DFT results

compound; system; method; remark; result
regular O atom near the interface of amorphous Al2O3 on β-Ga2O3(-201); 3.4 Å into the amorphous Al2O3 from interface 1, total charge +1, reaction: O-H → H on another O, sought towards the channel's middle; DFT (r2SCAN); "one path at one site in one model; not checked against measurements"; barrier height for the reverse reaction 0.05 eV
amorphous Al2O3 with 7.2 OH per nm²; "trimethylaluminium adsorbed on a full inhibitor layer of (dimethylamino)trimethylsilane (bound by SiMe3(NMe2) + H* → SiC3H9* + C2H7N; 2.7 per nm²), 1.11 nm² cell"; r²SCAN+rVV10; "one patch of a glass that a learned potential made; the slab has a lower form"; "d(Al_ads–O_surf), shortest 1.97 Å; Δz of the precursor's Al from the undisturbed layer's top heavy atom, positive above it -1.0 Å; total Bader charge of the adsorbed molecule 0.04 e"
fluorinated wurtzite ZnO(10-10), with 11.9 F per nm²; ligand transfer F* + AlCl(CH3)2 → CH3* + AlFCl(CH3), which hands CH3 to a top Zn atom (originally bonded to 4 F and 1 O), 1.34 nm² cell; HSE06-D3(BJ)//r²SCAN+rVV10; "not checked against measurements; the surface is metastable, as it has a lower form"; "adsorption energy before reaction (negative if bound) -1.95 eV; reaction energy from the separated reactants to the separated products -0.34 eV; reaction energy from the separated reactants to the adsorbed products, before desorption -2.21 eV; energy change on desorption of the gaseous product 1.87 eV; energy change of reaction at infinite separation of reactants and products, using the lowest-energy form of the surface found -0.44 eV"
zinc-blende SiGe; P at the Si position next to a Si vacancy, an ordered alloy, charge 0, spin 1/2, about C1 symmetry, nucleus: Si with 4 Ge at 2.40 to 2.49 Å, 5.81 Å from the atom with the most spin; hybrid DFT (HSE06); the ground state is unsure; "site spin magnetisation (Voronoi-cell integration) 0.040 electrons; PAW-sphere s spin population of the atom 0.004 electrons; atomic p spin population ρ_p (PAW sphere) 0.015 electrons"
the reaction H2O* + Cl* → HCl* + OH* on Rh(111); -; harmonic transition-state theory on rev-vdW-DF2; "this method missed its lab check on barriers; only an estimate, as no saddle converged"; "base-10 logarithm of the per-site forward rate constant in s⁻¹ at 200 °C and unit coverages -2.3; base-10 logarithm of the per-site forward rate constant in s⁻¹ at 300 °C and unit coverages 0.2; base-10 logarithm of the per-site forward rate constant in s⁻¹ at 400 °C and unit coverages 2.0; log10 of the site-normalized backward rate constant in s⁻¹ at unit coverages, 300 °C 11.7"
a-InGaZnO (In:Ga:Zn = 1:1:2); Ga atom (bonded to 4 O at 1.81 to 1.88 Å), sample 3, generated by quenching, no defect introduced; r²SCAN with semicore states; "such values missed their lab check; a learned potential made the glass"; C_Q (e²qQ/h) of ⁷¹Ga 17.7 MHz
gaseous Ni(O2CH)2; name: bis(formato)nickel; ωB97X-D3(BJ); a ground state's spin is unsure; "q_Hirshfeld(Ni) 0.55 e; Hirshfeld charge on each formato ligand -0.27 e; spin population (Hirshfeld) of the nickel atom 1.73; Hirshfeld spin population on each formato ligand 0.14"
rock salt Al0.75Sc0.25N with Ti on 18.8% of the cation sites and compensating vacancies on 6.25% of the cation sites; stress-free, one quasi-random Al24Sc12Ti9N48 cell; DFT (r2SCAN); the same calculation in r2SCAN+rVV10 missed its lab check; relative energy (wurtzite phase = 0) 16.0 meV per formula unit
Ge; substitutional Zr atom; DD-RSH-CAM; "a charge may not be stable; a further charge may be stable; this method missed its lab check"; "q_max (stable charge states) 0.00 e; minimum stable charge state -1 e"
polar orthorhombic ZrO2 (space group Pca2_1) with 6.25% of the cations replaced by Ga and 3.12% of the anions replaced by F; at zero stress, single quasirandom Zr30Ga2O62F2 supercell without domain walls, tensor axes: 1 long axis, 3 along P (P = 0 in fluorite); DFT (LDA); not checked against measurements; "C44 76 GPa; C55 76 GPa; C66 115 GPa"
wurtzite-structured Al0.75Sc0.25N(0001) thin film with zirconium-terminated ZrB2(0001) top and bottom electrodes shorted together; thickness 8 cation layers, zigzag-chain ordering of the minority cation, ZrB2 in the AlB2 structure strained to the film's in-plane lattice, single domain, abrupt interfaces; r²SCAN+rVV10; not checked against measurements; "minimum principal strain of the electrode matched to the film (tensile positive) 1.4 %; electrode ε_1 (higher principal value, matched to film, tensile +) 2.0 %"
gas-phase dissociation SiMe2(OSiMe3)2 → CH3Si(O)(CH3)OSi(CH3)3 + SiMe3; parent molecule: octamethyltrisiloxane; r²SCAN-D4//ωB97X-D3(BJ); not checked against measurements; bond dissociation energy (BDE) at 0 K 5.58 eV
CH3C(CH2)OH on Ru(10-15); -; rev-vdW-DF2; -; "ΔZPE of adsorption 0.01 eV; total net Bader charge summed over the adsorbate atoms -0.16 e; ΔΦ upon adsorption (1 adsorbate per 1.35 nm²) -0.39 eV; highest adsorbate normal-mode frequency (harmonic approximation) 3464 cm-1"
C_S substitutional impurity in unsupported Janus monolayer MoSSe with 2H structure; -; hybrid DFT (HSE06); not checked against measurements; formation energy when neutral (from graphite and α-S) 3.99 eV
OH-terminated SiO2(101) (α-cristobalite, single silanols, 4.9 OH nm⁻²); etch step (*O)3SiF + HCOOH(g) → (*O)2SiF(OCHO) + *OH (HCOOH breaking the Si-O back bond), in-plane cell area of 1.63 nm²; r²SCAN+rVV10; this method missed its lab check on barriers; "forward barrier from the adsorbed state 1.38 eV; E_TS (relative to separated reactants) 0.67 eV; energy barrier for the reverse reaction 0.12 eV"
NH3 adsorbed on OH-terminated amorphous HfO2 (6.7 OH nm⁻²); undissociated, 0.84 molecules/nm²; ωB97M-V//r²SCAN+rVV10; "not checked against measurements; one small patch, and a learned potential made the glass"; E_ads (negative for stable adsorption) -1.07 eV